First-principles data

Within r2SCAN meta-GGA, cubic LaTiO3 (Pm-3m) is found to have a formation energy of -3.5 eV per atom.
SnGeSi (#8) (+1.6% biaxial strain in the (100) plane) was studied in GFN1-xTB (tight binding), where its volume equals 26 Å³ per atom.
CsTaS3 (#186) was studied in SevenNet-0 (machine-learned potential), where its formation energy equals -1.1 eV per atom.
Within PW91, CaAgGaSb2 (#156) (+1% biaxial strain in the (0001) plane) is found to have a density of states within about 0.2 eV of the Fermi level of 0.286 states/eV per atom.